Simulation summary

Crystal; Symmetry; System; Method; Remark; E_surf [J/m2]
Be₂ZnBaO₄(101̄0) surface; No. 190; -; r²SCAN; -; 1.06
Nb₂NiMg₂O₈(100) surface; No. 15; -; r²SCAN; -; 1.11
FeCoAl; P3m1; (01-12) surface; r²SCAN; -; 2.17
Fe₁₀Er₉Ge₁₀(001) surface; No. 71; -; r²SCAN; -; 1.49
NaAgGa6; P4/mmm; (210) surface; r²SCAN; -; 0.74
AgPt₄Y(111) surface; No. 216; -; r²SCAN+rVV10; -; 1.96
HgMg₂F₆(110) surface; No. 136; -; r²SCAN; -; 0.59
HfScN(101̄2) surface; No. 156; -; r²SCAN; -; 1.70
Al₇ZnSr₂(100) surface; No. 99; -; r²SCAN; -; 0.92
In₅Te₃(110) surface; No. 63; -; r²SCAN+rVV10; perhaps lowered by a distortion; 0.35
InLa₂(0001) surface; No. 194; -; GGA-PBEsol; -; 0.93
ZnCsI₃(110) surface; No. 36; -; r²SCAN+rVV10; -; 0.16